Calculated properties

When Bi₂Ge₃S₆ (R3m, No. 160) is calculated with r²SCAN+rVV10, the colour CIELAB (L*) is 73, the colour CIELAB (a*) is 0.00, the colour CIELAB (b*) is -1 and the colour CIELAB (C*) is 1.
We ran r2SCAN on SrNi₄Ga₆ (P-6m2, No. 187) and found that its colour CIELAB (L*) is 82, its colour CIELAB (a*) is 0.00, its colour CIELAB (b*) is 14 and its colour CIELAB (C*) is 14.
When AuSn2As (R-3m) is calculated with r2SCAN, the colour CIELAB (L*) is 91, the colour CIELAB (a*) is 0.00, the colour CIELAB (b*) is -1 and the colour CIELAB (C*) is 1.
We ran r2SCAN on TiW (P2₁/m, No. 11) and found that its colour CIELAB (L*) is 77, its colour CIELAB (a*) is 1, its colour CIELAB (b*) is 1 and its colour CIELAB (C*) is 2.
When La2YGa2 (P4/mbm) is calculated with r2SCAN, the colour CIELAB (L*) is 74, the colour CIELAB (a*) is 0.00, the colour CIELAB (b*) is -3 and the colour CIELAB (C*) is 3.
We ran r2SCAN on CaPd₆Au₆ (Immm, No. 71) and found that its colour CIELAB (L*) is 79, its colour CIELAB (a*) is 1, its colour CIELAB (b*) is 4 and its colour CIELAB (C*) is 4.
We ran r2SCAN on WMo₅ (Cmmm, No. 65) and found that its colour CIELAB (L*) is 81, its colour CIELAB (a*) is 1, its colour CIELAB (b*) is -1 and its colour CIELAB (C*) is 1.
When Ca₂RhPt₃Si₄ (P-4m2, No. 115) is calculated with r2SCAN, the colour CIELAB (L*) is 81, the colour CIELAB (a*) is -3, the colour CIELAB (b*) is 7 and the colour CIELAB (C*) is 8.
When Ag3Zn2In2 (P-1) is calculated with r2SCAN, the colour CIELAB (L*) is 90, the colour CIELAB (a*) is 1, the colour CIELAB (b*) is -1 and the colour CIELAB (C*) is 2.
When YNiSi (I4₁md, No. 109) is calculated with r2SCAN, the colour CIELAB (L*) is 81, the colour CIELAB (a*) is -4, the colour CIELAB (b*) is 19 and the colour CIELAB (C*) is 19.
When Ba₂AuGa₃Sn₄ (P-4m2, No. 115) is calculated with r2SCAN, the colour CIELAB (L*) is 81, the colour CIELAB (a*) is 1, the colour CIELAB (b*) is 0.00 and the colour CIELAB (C*) is 1.
We ran r2SCAN on BaZnGaAl2 (I4mm) and found that its colour CIELAB (L*) is 81, its colour CIELAB (a*) is -3, its colour CIELAB (b*) is 1 and its colour CIELAB (C*) is 3.
We ran r2SCAN on SrNiRuP₂ (I-4m2, No. 119) and found that its colour CIELAB (L*) is 71, its colour CIELAB (a*) is 2, its colour CIELAB (b*) is 7 and its colour CIELAB (C*) is 7.
We ran r2SCAN on Rh₃Te₂ (Ibam, No. 72) and found that its colour CIELAB (L*) is 79, its colour CIELAB (a*) is 0.00, its colour CIELAB (b*) is 0.00 and its colour CIELAB (C*) is 0.00.
We ran r2SCAN on Ba₂PdAgAl₆ (R-3m, No. 166) and found that its colour CIELAB (L*) is 79, its colour CIELAB (a*) is 0.00, its colour CIELAB (b*) is -1 and its colour CIELAB (C*) is 1.
When HfFeIrSn (F-43m, No. 216) is calculated with r2SCAN, the colour CIELAB (L*) is 69, the colour CIELAB (a*) is 2, the colour CIELAB (b*) is -4 and the colour CIELAB (C*) is 4.
We ran r2SCAN on Sc₂IrGe₂ (P4/mbm, No. 127) and found that its colour CIELAB (L*) is 72, its colour CIELAB (a*) is 3, its colour CIELAB (b*) is -2 and its colour CIELAB (C*) is 4.
When Y8PtTe4Se3 (R-3m) is calculated with r²SCAN+rVV10, the colour CIELAB (L*) is 60, the colour CIELAB (a*) is 3, the colour CIELAB (b*) is 8 and the colour CIELAB (C*) is 8.
When Ti₂TaSe₆ (P-31m, No. 162) is calculated with r²SCAN+rVV10, the colour CIELAB (L*) is 66, the colour CIELAB (a*) is 7, the colour CIELAB (b*) is 17 and the colour CIELAB (C*) is 18.
We ran r2SCAN on Sr₂RuTaO₆ (Fm-3m, No. 225) and found that its colour CIELAB (L*) is 50, its colour CIELAB (a*) is 0.00, its colour CIELAB (b*) is -14 and its colour CIELAB (C*) is 14.
We ran r2SCAN on Y₂Ir₃GaSi₄ (P-4m2, No. 115) and found that its colour CIELAB (L*) is 74, its colour CIELAB (a*) is 4, its colour CIELAB (b*) is 7 and its colour CIELAB (C*) is 8.
We ran r2SCAN on DyWC₂ (Pnma, No. 62) and found that its colour CIELAB (L*) is 74, its colour CIELAB (a*) is 1, its colour CIELAB (b*) is 3 and its colour CIELAB (C*) is 3.
We ran r2SCAN on Pd₅Pt₂Ga₃ (C2/m, No. 12) and found that its colour CIELAB (L*) is 81, its colour CIELAB (a*) is 1, its colour CIELAB (b*) is 3 and its colour CIELAB (C*) is 3.
When YMgGa4 (P-6m2) is calculated with r2SCAN, the colour CIELAB (L*) is 84, the colour CIELAB (a*) is 2, the colour CIELAB (b*) is -4 and the colour CIELAB (C*) is 4.
We ran r2SCAN on La₂Ni₂Al (C2/c, No. 15) and found that its colour CIELAB (L*) is 80, its colour CIELAB (a*) is 0.00, its colour CIELAB (b*) is -1 and its colour CIELAB (C*) is 1.
We ran r2SCAN on La₂Pt₃Al₅ (Ibam, No. 72) and found that its colour CIELAB (L*) is 74, its colour CIELAB (a*) is 1, its colour CIELAB (b*) is -1 and its colour CIELAB (C*) is 1.
When Rh₂Cd₅ (Pbam, No. 55) is calculated with r2SCAN, the colour CIELAB (L*) is 71, the colour CIELAB (a*) is 5, the colour CIELAB (b*) is 5 and the colour CIELAB (C*) is 7.
When Mg3RhAu2Ga3 (P-62m) is calculated with r2SCAN, the colour CIELAB (L*) is 83, the colour CIELAB (a*) is 6, the colour CIELAB (b*) is 14 and the colour CIELAB (C*) is 15.
When HfNbMo₂ (Fm-3m, No. 225) is calculated with r2SCAN, the colour CIELAB (L*) is 76, the colour CIELAB (a*) is 3, the colour CIELAB (b*) is 1 and the colour CIELAB (C*) is 3.
When La₄ScTe₅ (I4/mmm, No. 139) is calculated with r²SCAN+rVV10, the colour CIELAB (L*) is 49, the colour CIELAB (a*) is 6, the colour CIELAB (b*) is -5 and the colour CIELAB (C*) is 8.
When Sc₂Fe₃Al (P6₃/mmc, No. 194) is calculated with r2SCAN, the colour CIELAB (L*) is 79, the colour CIELAB (a*) is 0.00, the colour CIELAB (b*) is 0.00 and the colour CIELAB (C*) is 0.00.
When La4ZnGa2 (R-3m) is calculated with r2SCAN, the colour CIELAB (L*) is 78, the colour CIELAB (a*) is 4, the colour CIELAB (b*) is -6 and the colour CIELAB (C*) is 7.